Computed values

CoPt2Cu3 [Pmmm], +1% biaxial strain in the (001) plane
functional: r2SCAN-L
magnetic moment: 0.40 μ_B/atom

BiTeF [P63mc]
functional: HSE06+D3(BJ)
theoretical VBM–CBM gap: 1.38 eV

In2Pd6B [Fm-3m]
functional: PBEsol
compression modulus: 175 GPa

PbMgZnSe3 [P3m1]
functional: LDA
theoretical VBM–CBM gap: 1.08 eV

ordered Al1.5Ga0.5Se3 [Cm], (001) plane strained biaxially by -1.5%
functional: LDA
remark: doubtful
me*: 0.26 m_e

BaLa2O4 [Cmcm], +0.75% axial strain in the [100] direction
functional: PBEsol
me*: 0.76 m_e

Ba3In2Bi4 [C2/m], +1% axial strain in the [001] direction
functional: r2SCAN
average volume per atom: 39.3 A^3/atom

ZnAuAg3 [Cm], Cm site ordering, fraction of unlike pairs = 56%
functional: PBEsol
average volume per atom: 16.2 A^3/atom